1. Lu7RhGe4O20 (P1): r²SCAN bulk modulus K 106 GPa
2. (111) PdBa₂GeSi₂ surface (Pmm2, orthorhombic): RPBE RPBE molecular adsorption energy of H₂O -0.53 eV
3. AcRu2Ge2 (I4/mmm): r²SCAN ρ 9.64 g/cm^3, cohesive energy Ec 5.48 eV atom⁻¹, DOS(EF) 0.326 per eV per atom
4. Mg₃Lu₂O₆ (C2/m, monoclinic): PBE0 calculated band gap 6.5 eV
5. Mo₉VAs₈ (P4/m, tetragonal): PBEsol ρ 8.53 g/cm^3, energy above the convex hull of competing phases -12 meV atom⁻¹, DOS(EF) 0.44 per eV per atom
6. NiCu3Al8 (Pm-3m): r²SCAN ρ 4.15 g/cm^3, energy above the convex hull of competing phases 15 meV atom⁻¹, cohesive energy Ec 4.04 eV atom⁻¹, DOS(EF) 0.30 per eV per atom
7. Hf₅NaGe₅Sb₅ (P4/nmm, tetragonal): r2SCAN+rVV10 total magnetic moment per atom 0.0 μ_B/atom
8. NbLi₂CsS₄ (Ama2, orthorhombic): HSE06 calculated smallest valence-to-conduction band separation at the same k-point 3.46 eV
9. C2A (Pbam, orthorhombic): r²SCAN total magnetic moment per atom 0.0 μ_B/atom
10. (112̄0) PbGeTeO₆ surface (P312, trigonal): r2SCAN+rVV10 IE (semilocal DFT) 6.96 eV, χ (semilocal DFT) 4.30 eV
11. Ni₁₆GdBa₁₄NaO₃₂ (Pm, monoclinic): r2SCAN+U (remark: the magnetic order is undecided) total magnetic moment per atom 0.1 μ_B/atom
12. BiCa₄I₅ (C2/m, monoclinic): r2SCAN+rVV10 volume 38 A^3/atom
13. HgLi₂GeTe₄ (I4̄2m, tetragonal): r2SCAN+rVV10 (remark: with most of the surface rearranged) average surface energy γ_avg of the Wulff particle 0.31 J/m2, percentage of total facet area from the dominant form in the equilibrium morphology 79 %, flatness of the Wulff construction 1.13, elongation of the Wulff shape 1, Wulff shape sphericity Ψ 0.89, formation energy of a 5 nm nanoparticle -0.411 eV atom⁻¹
14. Sc₂GeSe₄ (R3̄m, rhombohedral): r2SCAN+rVV10 formation energy per atom -1.4 eV atom⁻¹
15. WZnMgO₅ (C2/c, monoclinic): r²SCAN total magnetic moment per atom 0.0 μ_B/atom
16. (0001) Zr₁₂Ge₅C₈ surface (P6̄2m, hexagonal): r²SCAN WF 4.9 eV
17. Mg₅CuGdSr₅O₁₂ (P2₁/m, monoclinic): r²SCAN (remark: the magnetic order is undecided) largest local moment 6.87 μ_B, net magnetization 0.26 T, magnetic energy difference ΔE = E_other − EFM (lowest-energy other order) 0.0 meV per magnetic atom
18. B7AsO12 (P31): r²SCAN elastic shear modulus 38 GPa, modulus of elasticity 88 GPa
19. GeAs (C2/c), P on Ge's site: the study of a defect in HSE06 (with r2SCAN+rVV10's lattice and size correction) HSE06 depth of the P donor level below the CBM 0.33 eV, EA − E_VBM of the defect (HSE06) 1.47 eV, deepest defect level from the nearest band edge (HSE06) 0.33 eV
20. Hf₃AlLaSr₅Ge₂O₁₈ (Cm, monoclinic): r²SCAN static relative permittivity 24
21. Ca₈Ni₁₅SiO₃₉H (Pm, monoclinic): r2SCAN+U (remark: the magnetic order is undecided) total magnetic moment per atom 0.0 μ_B/atom
22. lithium hydrogen carbonate (P1̄, triclinic): r2SCAN+rVV10 total magnetic moment per atom 0.0 μ_B/atom
23. ScAg₃Sb₂S₆ (R3̄, rhombohedral): r2SCAN+rVV10 ρ 4.46 g/cm^3, cohesive energy Ec 3.73 eV atom⁻¹
24. Ni₂Lu₂O₇ (Fd3̄m, cubic): r²SCAN bulk modulus K 219 GPa
25. (301) In₂Mg₁₃PbAg₄Te₂₀ surface (I4̄, tetragonal): r2SCAN+rVV10 (remark: may be polar) surface energy per unit area 0.5 J/m2
26. V₂₇ON₂₆ (P6̄m2, hexagonal), without spin polarization: r²SCAN ρ 6.35 g/cm^3, cohesive energy Ec 6.07 eV atom⁻¹, DOS(EF) 0.098 per eV per atom
27. VCoCuO₆ (P2₁, monoclinic): r²SCAN volume 9 A^3/atom
28. In₂₅Se₂₄ (P3̄1m, trigonal): r2SCAN+rVV10 total magnetic moment per atom 0.0 μ_B/atom
29. TiSe₅ (Cmcm, orthorhombic): r2SCAN+rVV10 volume 24 A^3/atom
30. Mg2PdO4 (Imma): DD-RSH-CAM with spin-orbit coupling calculated DD-RSH-CAM Eg(min. direct) − Eg(fundamental) 0.00 eV
31. NbCu2Au15In2 (Pm), (001) surface: r²SCAN surface energy per unit area 0.9 J/m2
32. ZnBa₂TeO₆ (Fm3̄m, cubic): r2SCAN+rVV10 volume 13 A^3/atom